Computed values

1. Si2N2O (Cmc21), C on N's site next to N on O's site, charge +2, C1 symmetry, atom: the defect's N, with 1 C and 2 Si as neighbours: DFT-r2SCAN ω_E (stiffest axis, all other atoms clamped) 1025 cm^-1, second-highest vibrational wavenumber from the single-atom partial Hessian (all other atoms frozen) 688 cm^-1, Einstein wavenumber along the softest principal axis (all other atoms fixed) 408 cm^-1
2. 4H-SiC (P63mc), F on C's site next to Sc on Si's site, 4H polytype, charge -1, C1 symmetry, atom: the defect's F, with 1 Si and 1 Sc as neighbours: RPBE at r2SCAN's lattice ω_E (stiffest axis, all other atoms clamped) 687 cm^-1
3. α-quartz SiO2 (P3221), S on O's site, charge +1, C1 symmetry, atom: the defect's S, with 2 Si as neighbours: HSE06 at r2SCAN's lattice ω_E (stiffest axis, all other atoms clamped) 397 cm^-1
4. zinc-blende indium monophosphide (F-43m), antisite P on the In sublattice complexed with a C-on-P substitution (P_In–C_P), charge +1, C3v symmetry, atom: the defect's P, with 1 C and 3 P as neighbours: DFT-r2SCAN (remark: further local modes may be missing) ω_E (stiffest axis, all other atoms clamped) 388 cm^-1, second-highest vibrational wavenumber from the single-atom partial Hessian (all other atoms frozen) 311 cm^-1, Einstein wavenumber along the softest principal axis (all other atoms fixed) 311 cm^-1
5. carbon (Fd-3m), N substitutional complexed with a Mg substitutional (N_C–Mg_C), charge 0, Cs but nearly C3v symmetry, atom: the defect's N, with 3 C and 1 Mg as neighbours: DFT-r2SCAN ω_E (stiffest axis, all other atoms clamped) 969 cm^-1, second-highest vibrational wavenumber from the single-atom partial Hessian (all other atoms frozen) 916 cm^-1, Einstein wavenumber along the softest principal axis (all other atoms fixed) 897 cm^-1
6. h-boron nitride (P63/mmc), C-on-N substitution complexed with a C-on-B substitution (C_N–C_B), at the measured lattice, charge -1, C2v symmetry, atom: one of the defect's two C, with 1 C and 2 N as neighbours: DFT-HSE06 ω_E (stiffest axis, all other atoms clamped) 1203 cm^-1
7. ordered Hf0.5Zr0.5O2 (Pc), Mg-on-Hf substitution (Mg_Hf), polar orthorhombic phase, Hf and Zr in alternate (001) planes, charge -1, C1 symmetry, atom: the defect's Mg, with 7 O as neighbours: RPBE at r2SCAN's lattice ω_E (stiffest axis, all other atoms clamped) 331 cm^-1
8. alpha-Al2O3 (R-3c), P on Al's site, charge -1, C3 symmetry, atom: the defect's P, with 3 O as neighbours: RPBE at r2SCAN's lattice ω_E (stiffest axis, all other atoms clamped) 336 cm^-1
9. zircon-type hafnium(IV) silicate, Y-on-Hf substitution complexed with a P-on-Si substitution (Y_Hf–P_Si), charge -2, C1 symmetry, atom: the defect's P, with 3 O and 1 Si as neighbours: RPBE at r2SCAN's lattice ω_E (stiffest axis, all other atoms clamped) 723 cm^-1
10. c-diindium trioxide, O self-interstitial complexed with a W-on-In substitution (O_i–W_In), charge +3, C1 symmetry, atom: the defect's O, with 1 O, 1 W and 1 In as neighbours: DFT-r2SCAN ω_E (stiffest axis, all other atoms clamped) 710 cm^-1, second-highest vibrational wavenumber from the single-atom partial Hessian (all other atoms frozen) 512 cm^-1, Einstein wavenumber along the softest principal axis (all other atoms fixed) 306 cm^-1
11. 2H-aluminium nitride, Ti-on-Al substitution complexed with a Si-on-Al substitution (Ti_Al–Si_Al), charge 0, C1 symmetry, atom: the defect's Si, with 4 N as neighbours: PBEsol at r2SCAN's lattice ω_E (stiffest axis, all other atoms clamped) 579 cm^-1
12. 2H-moly disulfide, O-on-S substitution (O_S), 2H polytype, at the measured lattice, charge 0, C3v symmetry, atom: the defect's O, with 3 Mo as neighbours: DFT-r2SCAN ω_E (stiffest axis, all other atoms clamped) 523 cm^-1, second-highest vibrational wavenumber from the single-atom partial Hessian (all other atoms frozen) 466 cm^-1, Einstein wavenumber along the softest principal axis (all other atoms fixed) 464 cm^-1
13. zircon-type ZrSiO4, interstitial H complexed with a P-on-Si substitution (H_i–P_Si), charge 0, Cs symmetry, atom: the defect's H, with 1 P as neighbours: DFT-r2SCAN ω_E (stiffest axis, all other atoms clamped) 2568 cm^-1, second-highest vibrational wavenumber from the single-atom partial Hessian (all other atoms frozen) 1478 cm^-1, Einstein wavenumber along the softest principal axis (all other atoms fixed) 1051 cm^-1
14. monoclinic ZrO2 (P21/c), Si on Zr's site, charge -1, C1 symmetry, atom: the defect's Si, with 3 O as neighbours: DFT-r2SCAN ω_E (stiffest axis, all other atoms clamped) 575 cm^-1, second-highest vibrational wavenumber from the single-atom partial Hessian (all other atoms frozen) 500 cm^-1, Einstein wavenumber along the softest principal axis (all other atoms fixed) 446 cm^-1
15. wurtzite gallium mononitride (P63mc), vacant N site complexed with a P-on-N substitution (Va_N–P_N), charge -1, Cs symmetry, atom: the defect's P, with 4 Ga as neighbours: DFT-r2SCAN ω_E (stiffest axis, all other atoms clamped) 420 cm^-1, second-highest vibrational wavenumber from the single-atom partial Hessian (all other atoms frozen) 405 cm^-1, Einstein wavenumber along the softest principal axis (all other atoms fixed) 400 cm^-1
16. ferroelectric orthorhombic hafnium(IV) oxide, Si-on-Hf substitution (Si_Hf), charge -2, C1 symmetry, atom: the defect's Si, with 3 O as neighbours: PBEsol at r2SCAN's lattice ω_E (stiffest axis, all other atoms clamped) 389 cm^-1